Compound, Case, Theory, Remark, Result
low-cristobalite SiO2(101) (single-silanol coverage: 4.9 nm⁻²), "band of the wag of NH2 bonded to Hf (one mode per cell) at the reacting site after the step O-HfI3* + NH3 → O-HfI2(NH2)* + HI (earlier: HfI4 binds at O-H and loses I as HI), cell covering 1.6 square nanometres", r2SCAN+rVV10, "not checked against measurements; the product may have lower forms; less sure, as it couples to atoms that were held", "infrared intensity (per cell, field normal to the surface) 33 km/mol"
"β-Si3N4(0001) (NH2: 6.0 nm⁻², NH: 6.0 nm⁻²)", "band of the antisymmetric C-H stretch of CH2 bonded to C and Ru (2 modes per cell) at the reacting site after the step Ru(dmbd)(CO)3 → Ru(dmbd)(CO)2* + CO (dmbd = 2,3-dimethylbutadiene), cell covering 1.5 square nanometres", rev-vdW-DF2, not checked against measurements; the product may have lower forms, "infrared intensity (per cell, field normal to the surface) 3.9 km/mol"
otherwise H-passivated (110) surface of Si, "band of the Si-C stretch of CH3 bonded to Si (one mode per cell) at the reacting site after the step Ga(CH3)3(g) → Ga(CH3)2* + CH3* (at two bonded surface atoms (bare Si and bare Si)), cell covering 1.3 square nanometres", PBEsol, "not checked against measurements; the product may have lower forms; rough, from few k-points", "infrared intensity (per cell, summed over both in-plane directions) 5.8 km/mol"
"hydroxylated α-Al2O3(0001), with 15.3 bridging OH per nm²", "band of the antisymmetric deformation of CH3 bonded to Si (6 modes per cell) at the reacting site before the step O-SiMe3* + AlMe3 → O-AlMe2* + SiMe4 (earlier: SiMe3(NMe2) binds at O-H and loses NMe2 as HNMe2), 1.4 nm² cell", PBEsol, not checked against measurements, "infrared intensity (per cell, field normal to the surface) 11 km/mol"
hydroxylated m-HfO2(-111) with 2.3 terminal and 2.3 bridging OH groups per nm², "band of the W-O stretch of O bonded to three Hf and W (mixed with the symmetric Hf-O stretch of O bonded to three Hf and W; one mode per cell) at the reacting site after the step O-H* + WF6 → O-WF5* + HF, cell covering 1.3 square nanometres", r2SCAN+rVV10, "not checked against measurements; other bonds also changed, which the equation doesn't show; the product may have lower forms", "infrared intensity (per cell, field normal to the surface) 110 km/mol"
bare h-La2O3(0001), "band of the symmetric Mo-O stretch of O bonded to La and Mo (one mode per cell) at the reacting site after the step MoO2Cl2 → MoO2Cl* + Cl*, cell covering 1.2 square nanometres", rev-vdW-DF2, not checked against measurements; the product may have lower forms, "infrared intensity (per cell, field normal to the surface) 64 km/mol"
Mo(110) covered by half a monolayer of O in 3-fold hollow sites with (2×1) periodicity, "band of the N-H stretch of NH bonded to two Mo and N (one mode per cell) at the reacting site after the step N2H4 → NHNH2* + H* (N2H4 dissociates at a bond to H), cell covering 1.1 square nanometres", r2SCAN+rVV10, not checked against measurements; the product may have lower forms, "infrared intensity (per cell, field normal to the surface) 2.4 km/mol"
clean (100) face of germanium with p(2×2)-ordered buckled dimers, "band of the Mo-O stretch of O bonded to Ge and Mo (one mode per cell) at the reacting site before the step MoO2Cl* → MoO2* + Cl* (earlier: MoO2Cl2 dissociates at its bond to Cl), cell covering 1.3 square nanometres", PBEsol, not checked against measurements, "infrared intensity (per cell, field normal to the surface) 0.2 km/mol"
amorphous InGaZnO4 with 6.9 OH/nm², "band of the bend of OH bonded to In and Zn (the lower in wavenumber of 2 such; one mode per cell) at the reacting site before the step O-H* + O-SiH2(NEt2)* → (O)2SiH2* + HNEt2 (earlier: SiH2(NEt2)2 binds at O-H and loses NEt2 as HNEt2), cell covering 1.2 square nanometres", PBEsol, "not checked against measurements; one small patch, and a learned potential made the glass; less sure, as it couples to atoms that were held; rough, from few k-points", "infrared intensity (per cell, summed over both in-plane directions) 120 km/mol"
"H2S-covered zinc-blende ZnS(110) (one molecule per topmost Zn, degree of dissociation into SH and H equal to 1/3)", "band of the S-H stretch of hydrogen-bonded SH2 bonded to Zn (the higher in wavenumber of 2 such; one mode per cell) at the reacting site after the step S-H* + SiMe3(NMe2) → S-SiMe3* + HNMe2, cell covering 1.2 square nanometres", PBEsol, not checked against measurements; the product may have lower forms, "infrared intensity (per cell, field normal to the surface) 0.0 km/mol"
clean (0001) surface of ruthenium, "band of the wag of CH2 bonded to C and three Ru (one mode per cell) at the reacting site before the step ZnEt* → Zn* + Et* (earlier: ZnEt2 dissociates at its bond to Et), cell covering 1.0 square nanometres", r2SCAN+rVV10, not checked against measurements, "infrared intensity (per cell, field normal to the surface) 0.4 km/mol"
bare Al(111), "band of the Al-Cl stretch of Cl bonded to Al (one mode per cell) at the reacting site before the step MoCl4* → MoCl3* + Cl* (earlier: MoCl5 dissociates at its bond to Cl), 1.1 nm² cell", r2SCAN+rVV10, not checked against measurements, "infrared intensity (per cell, field normal to the surface) 11 km/mol"